ThCoIn [Pnma], no spin
functional: r2SCAN
bulk modulus B: 101 GPa

Rb4Mn3Cl4F8 [I4/mmm]
functional: r²SCAN+rVV10
volume per atom: 24.2 Å^3/atom

Ra2SrMoO6 [R-3, No. 148]
functional: HSE06
calculated E_g: 3.53 eV

Ba3Ir4Ge4 [I-43m]
functional: r2SCAN
volume per atom: 22.1 Å^3/atom

Sr2TaO4 [I4/mmm]
functional: r2SCAN
ΔH_f: -3.06 eV atom⁻¹

Ta2BBr2 [P-3m1, No. 164]
functional: r²SCAN+rVV10
density: 9.41 g/cm3
decomposition energy (negative if stable): 57 meV atom⁻¹
crystal binding energy relative to isolated atoms: 6.08 eV atom⁻¹
electronic DOS g(E_F): 0.19 per eV per atom

Zr2Fe9Si8 [P6/mmm, No. 191]
functional: r2SCAN
maximum magnetic moment on an individual atom: 2.28 Bohr magnetons
magnetisation μ_0M: 0.00 T
spin polarization ratio at the Fermi energy (absolute value): 0.0 %
energy by which FM order is favored over the best competing order: -62 meV per magnetic atom

LiNbCoGa [F-43m, No. 216]
functional: PBE
volume per atom: 13.0 Å^3/atom

LaAuSn [P-62m, No. 189]
functional: r2SCAN
total magnetic moment per atom: 0.00 μB/atom

chalcopyrite LiInTe2 [I-42d]
functional: DD-r²SCANH with spin-orbit coupling
calculated E_g: 2.44 eV
experiment: band gap = 1.46 eV (chalcopyrite)

CsRbPa2Se6 [P21/m, No. 11]
functional: r2SCAN
volume per atom: 34.5 Å^3/atom

Cu2ZnSiTe4 [I-42m, No. 121]
functional: HSE06 with spin-orbit coupling
bandgap calculated using HSE06 with SOC: 0.98 eV
Δ_SO (HSE06+SOC): 0.728 eV
valence-band-edge spin splitting calculated with HSE06: 0.000 meV
Rashba spin-orbit coupling parameter at the top of the valence band in HSE06: 0.15 eV Å
CBM spin splitting (HSE06): 17 meV
HSE06 Rashba coefficient α_R at the CBM: 0.45 eV Å
experiment: band gap = 1.47 eV (stannite, 300 K, direct)